Calculated properties

InGa7As8 (space group Pm), neutral H interstitial defect, supercell size: 32 atoms, reference: pure elements by PBEsol (remark: doubtful) -> formation energy 1.4 eV
TaW2MoP4 (space group P3m1), P-site S (next to 3 Mo and 3 W), 1-in-16 replacement by HSE06 -> substitution energy 1.0 eV
VMoSb4 (space group Cm) by HSE12s -> density of states within about 0.4 eV of the Fermi level 0.306 states/eV per atom
YVO4 (space group I41/amd), Y-site Au, 1-in-6 replacement by HSE06 -> calculated widest gap near the Fermi level 2.238 eV, calculated gap between filled and empty levels 1.771 eV; vs observed: undoped YVO4 (I41/amd): band gap 3.7 eV (phosphor host, Eu activated)
triclinic IrTe2 (space group P-1), As substituting for Te (site 3 of 5), 1 in 30 by LDA (remark: doubtful: it includes the strain energy of another functional's geometry) -> substitution energy 0.2 eV
Sr4Pt3Ga (space group Pmm2) by r2SCAN+SOC -> density of states within about 0.4 eV of the Fermi level 0.414 states/eV per atom
Sr2Cu3O5 (space group Cmmm), Ca substituting for Sr, 1 in 8 by PBEsol -> substitution energy -0.1 eV
Ba2AuIn4Ge3 (space group P-4m2) by vdW-DF3-opt2 -> formation energy -0.4 eV per atom